DFT results

MACE-MPA-0 (machine-learned potential) predicts that LaIn2BiSe4 (P2/m) (+2.4% biaxial strain in the (010) plane) has a mean atomic volume of 32.5 Å^3/atom.

DFT (PBEsol) predicts that ordered PbS0.2Se0.8 (No. 12) (+1% biaxial strain in the (001) plane) has a strain energy of 1.697 meV per atom and a mean biaxial stress (tension positive) of 0.995 GPa.

DFT (PBEsol) gives RhGa (P213) (+1% biaxial strain in the (001) plane) a strain energy of 2.328 meV per atom and a mean biaxial stress (tension positive) of 2.895 GPa.

DFT (PBEsol) predicts that WCo2Ni (P4/mmm) has a bulk modulus of 297 GPa.